BaPtP (space group P213), r2SCAN structure by PBEsol + Boltzmann transport with a constant mean free path (remark: not checked against measurements) → transverse orbital magnetoresistance Δρ/ρ at Bλ = 100 T nm (averaged over three axes) 2.2 %, transverse orbital magnetoresistance Δρ/ρ at Bλ = 1000 T nm (averaged over three axes) 130 %, longitudinal orbital MR (three-axis average, field × mean free path = 100 T nm) 0.39 %, longitudinal orbital MR (three-axis average, field × mean free path = 1000 T nm) 5.9 %
CsCl-type IrGa (space group Pm-3m, #221), DFT-r2SCAN optimised crystal structure by PBEsol + Boltzmann transport with a constant mean free path (remark: not checked against measurements) → transverse orbital magnetoresistance Δρ/ρ at Bλ = 100 T nm (averaged over three axes) 2.3 %, transverse orbital magnetoresistance Δρ/ρ at Bλ = 1000 T nm (averaged over three axes) 57 %, longitudinal orbital MR (three-axis average, field × mean free path = 100 T nm) 1.3 %, longitudinal orbital MR (three-axis average, field × mean free path = 1000 T nm) 14 %
Ba-Mg-Sn compound BaMg2Sn2 (space group P4/nmm, #129), DFT-r2SCAN optimised crystal structure by PBEsol + Boltzmann transport with a constant mean free path (remark: not checked against measurements) → transverse orbital magnetoresistance Δρ/ρ at Bλ = 100 T nm (averaged over three axes) 5.3 %, transverse orbital magnetoresistance Δρ/ρ at Bλ = 1000 T nm (averaged over three axes) 130 %, longitudinal orbital MR (three-axis average, field × mean free path = 100 T nm) 1.5 %, longitudinal orbital MR (three-axis average, field × mean free path = 1000 T nm) 9.5 %
δ-TaN (space group Fm-3m, #225), DFT-r2SCAN optimised crystal structure by PBEsol + Boltzmann transport with a constant mean free path (remark: not checked against measurements; the lattice has imaginary phonons at 295 K in one or more functionals) → transverse orbital magnetoresistance Δρ/ρ at Bλ = 100 T nm (averaged over three axes) 1.6 %, transverse orbital magnetoresistance Δρ/ρ at Bλ = 1000 T nm (averaged over three axes) 26 %, longitudinal orbital MR (three-axis average, field × mean free path = 100 T nm) 0.36 %, longitudinal orbital MR (three-axis average, field × mean free path = 1000 T nm) 6.1 %
L12 NbZn3, DFT-r2SCAN optimised crystal structure by r2SCAN with spin–orbit coupling + Boltzmann transport with a constant mean free path (remark: not checked against measurements) → transverse orbital magnetoresistance Δρ/ρ at Bλ = 100 T nm (averaged over three axes) 0.61 %, transverse orbital magnetoresistance Δρ/ρ at Bλ = 1000 T nm (averaged over three axes) 22 %, longitudinal orbital MR (three-axis average, field × mean free path = 100 T nm) 0.20 %, longitudinal orbital MR (three-axis average, field × mean free path = 1000 T nm) 5.1 %
BaNi2Si2 (barium nickel silicide) (space group Cmcm, #63), after r2SCAN structural relaxation, unit cell with b < a < c by HSE06 + Boltzmann transport with a constant mean free path (remark: not checked against measurements) → transverse orbital magnetoresistance Δρ/ρ at Bλ = 100 T nm (averaged over three axes) 1.3 %, transverse orbital magnetoresistance Δρ/ρ at Bλ = 1000 T nm (averaged over three axes) 19 %, longitudinal orbital MR (three-axis average, field × mean free path = 100 T nm) 0.57 %, longitudinal orbital MR (three-axis average, field × mean free path = 1000 T nm) 6.5 %
Li2Si (space group R-3m), r2SCAN structure by LAK + Boltzmann transport with a constant mean free path (remark: not checked against measurements) → transverse orbital magnetoresistance Δρ/ρ at Bλ = 100 T nm (averaged over three axes) 0.24 %, transverse orbital magnetoresistance Δρ/ρ at Bλ = 1000 T nm (averaged over three axes) 18 %, longitudinal orbital MR (three-axis average, field × mean free path = 100 T nm) 0.18 %, longitudinal orbital MR (three-axis average, field × mean free path = 1000 T nm) 12 %
kotulskite (PdTe) (space group P6_3/mmc, #194), DFT-r2SCAN optimised crystal structure by HSE06 + Boltzmann transport with a constant mean free path (remark: not checked against measurements) → transverse orbital magnetoresistance Δρ/ρ at Bλ = 100 T nm (averaged over three axes) 2.6 %, transverse orbital magnetoresistance Δρ/ρ at Bλ = 1000 T nm (averaged over three axes) 49 %, longitudinal orbital MR (three-axis average, field × mean free path = 100 T nm) 1.5 %, longitudinal orbital MR (three-axis average, field × mean free path = 1000 T nm) 24 %
La-Ru-Cd compound La4RuCd (space group F-43m, #216), DFT-r2SCAN optimised crystal structure by LAK + Boltzmann transport with a constant mean free path (remark: not checked against measurements) → transverse orbital magnetoresistance Δρ/ρ at Bλ = 100 T nm (averaged over three axes) 6.6 %, transverse orbital magnetoresistance Δρ/ρ at Bλ = 1000 T nm (averaged over three axes) 140 %, longitudinal orbital MR (three-axis average, field × mean free path = 100 T nm) 3.2 %, longitudinal orbital MR (three-axis average, field × mean free path = 1000 T nm) 34 %
ordered Mg0.5Hg0.5 (space group Pm-3m, #221), DFT-r2SCAN optimised crystal structure by LAK + Boltzmann transport with a constant mean free path (remark: not checked against measurements) → transverse orbital magnetoresistance Δρ/ρ at Bλ = 100 T nm (averaged over three axes) 1.5 %, transverse orbital magnetoresistance Δρ/ρ at Bλ = 1000 T nm (averaged over three axes) 34 %, longitudinal orbital MR (three-axis average, field × mean free path = 100 T nm) 0.86 %, longitudinal orbital MR (three-axis average, field × mean free path = 1000 T nm) 21 %
Ca-Cu-Sn compound CaCu2Sn2 (space group C2/m, #12), r2SCAN-optimized geometry with lattice parameters b < c < a by r2SCAN with spin–orbit coupling + Boltzmann transport with a constant mean free path (remark: not checked against measurements) → transverse orbital magnetoresistance Δρ/ρ at Bλ = 100 T nm (averaged over three axes) 1.0 %, transverse orbital magnetoresistance Δρ/ρ at Bλ = 1000 T nm (averaged over three axes) 33 %, longitudinal orbital MR (three-axis average, field × mean free path = 100 T nm) 0.38 %, longitudinal orbital MR (three-axis average, field × mean free path = 1000 T nm) 14 %
lacunar spinel GaNb4S8, DFT-r2SCAN optimised crystal structure by r2SCAN with spin–orbit coupling + Boltzmann transport with a constant mean free path (remark: not checked against measurements) → transverse orbital magnetoresistance Δρ/ρ at Bλ = 100 T nm (averaged over three axes) 0.81 %, transverse orbital magnetoresistance Δρ/ρ at Bλ = 1000 T nm (averaged over three axes) 28 %, longitudinal orbital MR (three-axis average, field × mean free path = 100 T nm) 0.14 %, longitudinal orbital MR (three-axis average, field × mean free path = 1000 T nm) 2.2 %
Pt-Ga compound Pt3Ga7 (space group Im-3m, #229), DFT-r2SCAN optimised crystal structure by HSE06 + Boltzmann transport with a constant mean free path (remark: not checked against measurements) → transverse orbital magnetoresistance Δρ/ρ at Bλ = 100 T nm (averaged over three axes) 3.8 %, transverse orbital magnetoresistance Δρ/ρ at Bλ = 1000 T nm (averaged over three axes) 64 %, longitudinal orbital MR (three-axis average, field × mean free path = 100 T nm) 2.3 %, longitudinal orbital MR (three-axis average, field × mean free path = 1000 T nm) 35 %
NaMo6Se8 (sodium molybdenum selenide) (space group R-3, #148), DFT-r2SCAN optimised crystal structure by HSE06 + Boltzmann transport with a constant mean free path (remark: not checked against measurements) → transverse orbital magnetoresistance Δρ/ρ at Bλ = 100 T nm (averaged over three axes) 1.4 %, transverse orbital magnetoresistance Δρ/ρ at Bλ = 1000 T nm (averaged over three axes) 28 %, longitudinal orbital MR (three-axis average, field × mean free path = 100 T nm) 0.74 %, longitudinal orbital MR (three-axis average, field × mean free path = 1000 T nm) 16 %
CaPd3O4 (calcium palladium oxide) (space group Pm-3n, #223), DFT-r2SCAN optimised crystal structure by LAK + Boltzmann transport with a constant mean free path (remark: not checked against measurements; it has a gap, or nearly one, in some functional, so may be no metal) → transverse orbital magnetoresistance Δρ/ρ at Bλ = 100 T nm (averaged over three axes) 4.6 %, transverse orbital magnetoresistance Δρ/ρ at Bλ = 1000 T nm (averaged over three axes) 150 %, longitudinal orbital MR (three-axis average, field × mean free path = 100 T nm) 1.5 %, longitudinal orbital MR (three-axis average, field × mean free path = 1000 T nm) 18 %
Pt5ZnAs (platinum zinc arsenide) (space group P4/mmm, #123), DFT-r2SCAN optimised crystal structure by PBEsol + Boltzmann transport with a constant mean free path (remark: not checked against measurements) → transverse orbital magnetoresistance Δρ/ρ at Bλ = 100 T nm (averaged over three axes) 1.6 %, transverse orbital magnetoresistance Δρ/ρ at Bλ = 1000 T nm (averaged over three axes) 36 %, longitudinal orbital MR (three-axis average, field × mean free path = 100 T nm) 0.56 %, longitudinal orbital MR (three-axis average, field × mean free path = 1000 T nm) 13 %
WPt2 (space group Immm), r2SCAN structure, axes a < b < c by r2SCAN with spin–orbit coupling + Boltzmann transport with a constant mean free path (remark: not checked against measurements) → transverse orbital magnetoresistance Δρ/ρ at Bλ = 100 T nm (averaged over three axes) 0.50 %, transverse orbital magnetoresistance Δρ/ρ at Bλ = 1000 T nm (averaged over three axes) 23 %, longitudinal orbital MR (three-axis average, field × mean free path = 100 T nm) 0.28 %, longitudinal orbital MR (three-axis average, field × mean free path = 1000 T nm) 12 %
α2-Au3Zn, r2SCAN-relaxed structure, c < b < a by HSE06 + Boltzmann transport with a constant mean free path (remark: not checked against measurements) → transverse orbital magnetoresistance Δρ/ρ at Bλ = 100 T nm (averaged over three axes) 5.8 %, transverse orbital magnetoresistance Δρ/ρ at Bλ = 1000 T nm (averaged over three axes) 110 %, longitudinal orbital MR (three-axis average, field × mean free path = 100 T nm) 2.7 %, longitudinal orbital MR (three-axis average, field × mean free path = 1000 T nm) 40 %
Zr5Al3C (space group P63/mcm), r2SCAN structure by PBEsol + Boltzmann transport with a constant mean free path (remark: not checked against measurements) → transverse orbital magnetoresistance Δρ/ρ at Bλ = 100 T nm (averaged over three axes) 4.1 %, transverse orbital magnetoresistance Δρ/ρ at Bλ = 1000 T nm (averaged over three axes) 75 %, longitudinal orbital MR (three-axis average, field × mean free path = 100 T nm) 2.7 %, longitudinal orbital MR (three-axis average, field × mean free path = 1000 T nm) 41 %
TlMo3Te3 (thallium molybdenum telluride) (space group P6_3/m, #176), DFT-r2SCAN optimised crystal structure by r2SCAN with spin–orbit coupling + Boltzmann transport with a constant mean free path (remark: not checked against measurements; without dispersion, so weakly bound layers or chains may lie too far apart; its Fermi surface is small, so slight doping could change this greatly) → transverse orbital magnetoresistance Δρ/ρ at Bλ = 100 T nm (averaged over three axes) 5.0 %, transverse orbital magnetoresistance Δρ/ρ at Bλ = 1000 T nm (averaged over three axes) 76 %, longitudinal orbital MR (three-axis average, field × mean free path = 100 T nm) 4.0 %, longitudinal orbital MR (three-axis average, field × mean free path = 1000 T nm) 20 %
Lu-Ag-Pb compound LuAgPb (space group P-62m, #189), DFT-r2SCAN optimised crystal structure by HSE06 + Boltzmann transport with a constant mean free path (remark: not checked against measurements) → transverse orbital magnetoresistance Δρ/ρ at Bλ = 100 T nm (averaged over three axes) 2.6 %, transverse orbital magnetoresistance Δρ/ρ at Bλ = 1000 T nm (averaged over three axes) 100 %, longitudinal orbital MR (three-axis average, field × mean free path = 100 T nm) 0.71 %, longitudinal orbital MR (three-axis average, field × mean free path = 1000 T nm) 15 %
SnTa3S6 (tin tantalum sulfide) (space group P6_3/mcm, #193), DFT-r2SCAN optimised crystal structure by PBEsol + Boltzmann transport with a constant mean free path (remark: not checked against measurements) → transverse orbital magnetoresistance Δρ/ρ at Bλ = 100 T nm (averaged over three axes) 2.5 %, transverse orbital magnetoresistance Δρ/ρ at Bλ = 1000 T nm (averaged over three axes) 56 %, longitudinal orbital MR (three-axis average, field × mean free path = 100 T nm) 0.12 %, longitudinal orbital MR (three-axis average, field × mean free path = 1000 T nm) 0.73 %
Y-Mg-Cu compound YMgCu4 (space group F-43m, #216), DFT-r2SCAN optimised crystal structure by r2SCAN + Boltzmann transport with a constant mean free path (remark: not checked against measurements) → transverse orbital magnetoresistance Δρ/ρ at Bλ = 100 T nm (averaged over three axes) 0.93 %, transverse orbital magnetoresistance Δρ/ρ at Bλ = 1000 T nm (averaged over three axes) 29 %, longitudinal orbital MR (three-axis average, field × mean free path = 100 T nm) 0.39 %, longitudinal orbital MR (three-axis average, field × mean free path = 1000 T nm) 9.1 %
Mg-In compound Mg5In2 (space group Ibam, #72), r2SCAN-relaxed structure, c < a < b by LAK + Boltzmann transport with a constant mean free path (remark: not checked against measurements) → transverse orbital magnetoresistance Δρ/ρ at Bλ = 100 T nm (averaged over three axes) 5.1 %, transverse orbital magnetoresistance Δρ/ρ at Bλ = 1000 T nm (averaged over three axes) 84 %, longitudinal orbital MR (three-axis average, field × mean free path = 100 T nm) 2.6 %, longitudinal orbital MR (three-axis average, field × mean free path = 1000 T nm) 30 %